Calculated properties

crystal; symmetry; functional; result
LiVF6; C2/m; HSE; computed bandgap energy 4.89 eV
C6H4CdN6O8Pb2; C2/c; r2SCAN+rVV10 shifted to the HSE06 gap; "RI (long-wavelength limit) 1.92; optical dielectric constant 3.70; n(589 nm) 1.97; long-wavelength birefringence 0.242; birefringence at 589 nm 0.264; Abbe number 31"
thallium iron tungsten oxide TlFeW2O8; P-3m1; r2SCAN+U; effective mass of electrons 3.90 m₀
chromium iron phosphide Cr3FeP4; Pm; r²SCAN; ΔEf -0.48 eV/atom
La2Pd4Ga3Sn; P-4m2; r²SCAN; "nearest-neighbour bond length d(Pd–Ga) 2.48 Å; nearest-neighbour bond length d(Pd–Sn) 2.65 Å; nearest-neighbour bond length d(La–Pd) 3.33 Å"
intermetallic CaPtAu2Ga4; R-3m; r²SCAN; ΔEf -0.50 eV/atom
intermetallic Mg5Cu4Ag; P4/mmm; r²SCAN; "C11 101 GPa; C12 61.3 GPa; C13 64.8 GPa; C33 96.7 GPa; C44 66.3 GPa; C66 62.6 GPa"
intermetallic La2YPd2; P4/mbm; r²SCAN; "C_abs/V of a small sphere in water (400–700 nm) 20 μm²/μm³; C_abs/V of a small sphere in water (700–1350 nm) 5.4 μm²/μm³"
intermetallic Mg4Ag5Ga2; P2/m; r²SCAN; "average Bader charge of Mg 1.55 e; average Bader charge of Ag -0.92 e; average Bader charge of Ga -0.81 e"
strontium indium nitride Sr4In2N; I4_1/amd; r²SCAN; "ħω_p 2.05 eV; root-mean-square Fermi velocity 3.22 ×10⁵ m/s; product of electrical resistivity ρ and carrier mean free path λ 41.3 ×10⁻¹⁶ Ω m²; ωp,min 1.07 eV; Drude plasma energy (maximum over directions) 2.39 eV; ρ0λ along the best axis 29.9 ×10⁻¹⁶ Ω m²"
sodium ytterbium osmium oxide NaYb2OsO6; Pmn2_1; r²SCAN; "average Bader charge of Na 0.88 e; average Bader charge of Yb 2.10 e; average Bader charge of Os 2.40 e; average Bader charge of O -1.25 e"
yttrium zirconium cobalt boride YZrCo6B4; Pmmm; r²SCAN; "average Bader charge of Y 1.62 e; average Bader charge of Zr 1.65 e; average Bader charge of Co -0.22 e; average Bader charge of B -0.48 e"